Calculated properties

GW (G₀W₀@r2SCAN) run on RbB5C (space group Pm) finished: computed band gap = 2.2 eV
r2SCAN run on Bi2WO6 (space group Aea2) finished: computed band gap = 2.5 eV
HSE06 run on AcNaS2 (space group R-3m) finished: computed band gap = 3.7 eV
r2SCAN+rVV10 run on Sn2PbSe3 (space group Cmc21) finished: computed band gap = 0.7 eV
HSE06 run on Ba2O2F2 (space group C2/m) finished: computed band gap = 5.1 eV
PBE0 run on LiGeON (space group Pca21) finished: computed band gap = 5.8 eV
HSE06 run on PdHgCs2Cl6 (space group I4/mmm) finished: computed band gap = 2.9 eV
HSE06 run on MoP2Se2 (space group P3m1) finished: computed band gap = 1.2 eV